Simulation summary

Compound  System  Functional  Shortest K-H distance [Å]
single K adatom on free-standing monolayer h-BN with an H-terminated six-atom ring vacancy (6 rim atoms, one H each)  at its landing site  r²SCAN+rVV10  3.07